1. wurtzite BeO [P63mc], As on Be's site: DD-RSH-CAM luminescence band width at room temperature for capture of a hole by the defect with charge 0 0.97 eV
2. MgO [Fm-3m], Na on Mg's site: DD-RSH-CAM (remark: a lower state may be missing; this method missed its lab check on levels) free-to-bound emission linewidth at room temperature (electron capture in charge state 0) 0.81 eV
3. zeta-Nb$_2$O$_5$, In-on-Nb substitution: DD-RSH-CAM free-to-bound emission linewidth at room temperature (electron capture in charge state -1) 0.82 eV
4. tetragonal MgF$_2$, Hf-on-Mg substitution: HSE06 luminescence band width at room temperature for capture of a hole by the defect with charge +1 0.82 eV